formula & case & theory & remark & result \\
\hline
a 5-layer stack of BN in Ab Bc Cb Ba Ac stacking & sites lettered from the bottom, anions in capitals & r²SCAN+rVV10 & - & a (constrained to the monolayer lattice constant a$_{ML}$) 2.498 Å \\
4-layer stack of InSe in AbbA BccB CaaC BccB stacking & sites lettered from the bottom, anions in capitals & LDA & not checked against measurements & a (constrained to the monolayer lattice constant a$_{ML}$) 3.951 Å; electrostatic potential difference (vacuum above minus vacuum below) -10.7 mV; OOP 2D polarization (positive when pointing up) -0.095 pC/m \\
a bilayer of H-MoSTe (S-Mo-Te from the bottom) on MoSe2 sliding from AbA BaB to AbA CbC stacking & sites lettered from the bottom, anions in capitals, strained to a common lattice & optB86b-vdW & not checked against measurements & lattice parameter 3.314 Å; change in electrostatic potential difference across the slab (vacuum above minus vacuum below) -48.9 mV; switchable out-of-plane polarization P_2D (half the absolute change in dipole per area) 0.217 pC/m \\
2L-HfS$_{2}$ (antiparallel, AbC AcB → AbC BaC sliding) & at +4% biaxial strain, sites lettered from the bottom, anions in capitals & rev-vdW-DF2 & not checked against measurements & lattice constant (fixed at the monolayer value under this strain) 3.762 Å; change in electrostatic potential difference across the slab (vacuum above minus vacuum below) -5.4 mV; switchable out-of-plane polarization P_2D (half the absolute change in dipole per area) 0.024 pC/m; monolayer C$_{11}$^2D 65.8 N/m; monolayer C$_{12}$^2D 6.3 N/m \\
WSe$_{2}$ (4 layers, stacked AbA BcB CaC AbA) & sites lettered from the bottom, anions in capitals & optB86b-vdW & not checked against measurements & a (constrained to the monolayer lattice constant a$_{ML}$) 3.297 Å; layer-layer binding energy per vdW interface 24.80 meV/Å^2; electrostatic potential difference (vacuum above minus vacuum below) -152.0 mV; OOP 2D polarization (positive when pointing up) -1.346 pC/m \\
3-layer stack of α-In2Se3 (fourfold side down) in AbBcA CbBaC AbBcA stacking & sites lettered from the bottom, anions in capitals & rev-vdW-DF2 & not checked against measurements & a (constrained to the monolayer lattice constant a$_{ML}$) 4.057 Å \\
antiparallel bilayer of WS2 on MoS2 sliding from AbA BaB to AbA CbC stacking & sites lettered from the bottom, anions in capitals, strained to a common lattice & optB86b-vdW & not checked against measurements & lattice parameter 3.165 Å; change in electrostatic potential difference across the slab (vacuum above minus vacuum below) -0.9 mV; switchable out-of-plane polarization P_2D (half the absolute change in dipole per area) 0.004 pC/m \\
5-layer stack of WS2 in AbA BcB CaC AbA CaC stacking & sites lettered from the bottom, anions in capitals & LDA & not checked against measurements & a (constrained to the monolayer lattice constant a$_{ML}$) 3.131 Å; electrostatic potential difference (vacuum above minus vacuum below) -157.0 mV; OOP 2D polarization (positive when pointing up) -1.390 pC/m \\
5-layer stack of MoS2 in AbA BcB CbC BaB AcA stacking & sites lettered from the bottom, anions in capitals & r²SCAN+rVV10 & - & a (constrained to the monolayer lattice constant a$_{ML}$) 3.171 Å \\
a parallel bilayer of MoSe2 sliding from AbA BcB to AbA CaC stacking & under a vertical pressure of 2 GPa, sites lettered from the bottom, anions in capitals & rev-vdW-DF2 & not checked against measurements & a (constrained to the monolayer lattice constant a$_{ML}$) 3.294 Å; change in electrostatic potential difference across the slab (vacuum above minus vacuum below) 158.9 mV; switchable out-of-plane polarization P_2D (half the absolute change in dipole per area) 0.704 pC/m; monolayer C$_{11}$^2D 115.6 N/m; monolayer C$_{12}$^2D 25.0 N/m \\
bilayer of MoSSe (S-Mo-Se from the bottom) on MoSSe (Se-Mo-S from the bottom) sliding from AbA BcB to AbA CaC stacking & sites lettered from the bottom, anions in capitals & optB86b-vdW & not checked against measurements & a (constrained to the monolayer lattice constant a$_{ML}$) 3.225 Å; change in electrostatic potential difference across the slab (vacuum above minus vacuum below) 143.7 mV; switchable out-of-plane polarization P_2D (half the absolute change in dipole per area) 0.636 pC/m; monolayer C$_{11}$^2D 127.1 N/m; monolayer C$_{12}$^2D 28.4 N/m \\
a 3-layer stack of GaS in AbbA BccB CbbC stacking & sites lettered from the bottom, anions in capitals & optB86b-vdW & not checked against measurements & a (constrained to the monolayer lattice constant a$_{ML}$) 3.592 Å; layer-layer binding energy per vdW interface 19.17 meV/Å^2; electrostatic potential difference (vacuum above minus vacuum below) -15.7 mV; OOP 2D polarization (positive when pointing up) -0.139 pC/m \\
CuInP$_{2}$S$_{6}$ single layer adopting the CuInP$_{2}$S$_{6}$-type lattice & at +2% biaxial strain, relaxed from a polar start, dipole pointing up & LDA & not checked against measurements & lattice parameter 6.105 Å; distance between the top and bottom atomic planes 3.30 Å; OOP 2D polarization (positive when pointing up) 3.660 pC/m; electrostatic potential difference (top vacuum minus bottom vacuum) 0.413 V; mean in-plane 2D stress (positive if tensile) 1.76 N/m \\
2L-PtSe$_{2}$ (antiparallel, AbC AcB → AbC BaC sliding) & at +4% biaxial strain, sites lettered from the bottom, anions in capitals & rev-vdW-DF2 & not checked against measurements & lattice constant (fixed at the monolayer value under this strain) 3.861 Å; change in electrostatic potential difference across the slab (vacuum above minus vacuum below) -157.9 mV; switchable out-of-plane polarization P_2D (half the absolute change in dipole per area) 0.699 pC/m; monolayer C$_{11}$^2D 63.4 N/m; monolayer C$_{12}$^2D 10.7 N/m \\
bilayer of WSSe (S-W-Se from the bottom) on MoSSe (Se-Mo-S from the bottom) sliding from AbA BaB to AbA CbC stacking & sites lettered from the bottom, anions in capitals, strained to a common lattice & rev-vdW-DF2 & not checked against measurements & lattice parameter 3.231 Å; change in electrostatic potential difference across the slab (vacuum above minus vacuum below) 4.2 mV; switchable out-of-plane polarization P_2D (half the absolute change in dipole per area) 0.019 pC/m \\
a parallel bilayer of Bi2Se3 on InSe sliding from AbbA BcAbC to AbbA CaBcA stacking & sites lettered from the bottom, anions in capitals, strained to a common lattice & rev-vdW-DF2 & not checked against measurements & lattice parameter 4.094 Å; change in electrostatic potential difference across the slab (vacuum above minus vacuum below) 20.2 mV; switchable out-of-plane polarization P_2D (half the absolute change in dipole per area) 0.089 pC/m \\
a stack of MoSe2, WSe2 and MoSe2 (bottom to top) in AbA CaC AbA stacking & sites lettered from the bottom, anions in capitals, strained to a common lattice & rev-vdW-DF2 & not checked against measurements & lattice parameter 3.296 Å; layer-layer binding energy per vdW interface 22.48 meV/Å^2; electrostatic potential difference (vacuum above minus vacuum below) 0.0 mV; OOP 2D polarization (positive when pointing up) 0.000 pC/m \\
3-layer stack of GaSe in AbbA BccB AbbA stacking & sites lettered from the bottom, anions in capitals & rev-vdW-DF2 & not checked against measurements & a (constrained to the monolayer lattice constant a$_{ML}$) 3.783 Å; layer-layer binding energy per vdW interface 15.63 meV/Å^2; electrostatic potential difference (vacuum above minus vacuum below) 0.0 mV; OOP 2D polarization (positive when pointing up) 0.000 pC/m \\
bilayer of α-In2Se3-type Ga2Se3 (fourfold side down) sliding from AbBcA BaAcB to AbBcA CbBaC stacking & sites lettered from the bottom, anions in capitals & optB86b-vdW & not checked against measurements & a (constrained to the monolayer lattice constant a$_{ML}$) 3.800 Å \\
3-layer stack of H-MoTe2 in AbA CaC AcA stacking & sites lettered from the bottom, anions in capitals & optB86b-vdW & not checked against measurements & a (constrained to the monolayer lattice constant a$_{ML}$) 3.518 Å; layer-layer binding energy per vdW interface 25.45 meV/Å^2; electrostatic potential difference (vacuum above minus vacuum below) 56.3 mV; OOP 2D polarization (positive when pointing up) 0.498 pC/m \\
parallel bilayer of SnS2 sliding from AbC AbC to AbC BcA stacking & sites lettered from the bottom, anions in capitals & r²SCAN+rVV10 & - & a (constrained to the monolayer lattice constant a$_{ML}$) 3.655 Å \\
monolayer of SnS$_{2}$ sliding over an identically oriented ZrS$_{2}$ monolayer from the AbC AbC to the AbC BcA arrangement & sites lettered from the bottom, anions in capitals, strained to a common lattice & rev-vdW-DF2 & not checked against measurements & lattice parameter 3.667 Å; change in electrostatic potential difference across the slab (vacuum above minus vacuum below) -32.6 mV; switchable out-of-plane polarization P_2D (half the absolute change in dipole per area) 0.144 pC/m \\
parallel bilayer of MgCl2 on H-MoTe2 sliding from AbA BcA to AbA CaB stacking & sites lettered from the bottom, anions in capitals, strained to a common lattice & LDA & not checked against measurements & lattice parameter 3.495 Å; change in electrostatic potential difference across the slab (vacuum above minus vacuum below) -3.0 mV; switchable out-of-plane polarization P_2D (half the absolute change in dipole per area) 0.013 pC/m; sliding barrier (out of AbA BcA stacking) 14.68 meV per unit cell; sliding barrier per area (out of AbA BcA stacking) 1.388 meV/Å²; barrier to interlayer sliding (initial stacking AbA CaB) 4.12 meV per unit cell \\
3-layer stack of WSi2N4 in AbBcBbA BcCaCcB CaAbAaC stacking & sites lettered from the bottom, anions in capitals & r²SCAN+rVV10 & - & a (constrained to the monolayer lattice constant a$_{ML}$) 2.895 Å \\